Task: estimate the r2SCAN+rVV10 result for the zinc-blende BN(110)/cubic FeCo(110) interface (remark: this method missed its lab check).
Answer: electronic permittivity of the film along the normal 4.48

Q: What does r2SCAN+rVV10 give for Pmc21 ScAlN2(110) on Fm-3m Pt(110) (remark: this method missed its lab check)?
A: The electronic permittivity of the film along the normal is 5.37.

Task: estimate the r2SCAN+rVV10 result for Pnma CaZrO3(001) on Im-3m Ta(110) (remark: this method missed its lab check).
Answer: electronic permittivity of the film along the normal 4.29

Q: What does r2SCAN+rVV10 give for the tetragonal LaOCl(001)/face-centered cubic Rh(100) interface (remark: this method missed its lab check)?
A: The electronic permittivity of the film along the normal is 3.94.

Task: estimate the r2SCAN+rVV10 result for the cubic C(110)/rutile-type IrO2(100) interface, which rearranged (remark: this method missed its lab check).
Answer: electronic permittivity of the film along the normal 5.82

Q: What does r2SCAN+rVV10 give for the TiO2(100) [P4_2/mnm]/hexagonal WC(10-10) interface (remark: this method missed its lab check)?
A: The electronic permittivity of the film along the normal is 6.54.

Task: estimate the r2SCAN+rVV10 result for the cubic HfO2(111)/monolayer WS2 interface (remark: this method missed its lab check).
Answer: electronic permittivity of the film along the normal 4.92

Task: estimate the r2SCAN+rVV10 result for the monoclinic Nb2O5(100)/hexagonal WN(0001) interface (remark: this method missed its lab check).
Answer: electronic permittivity of the film along the normal 5.79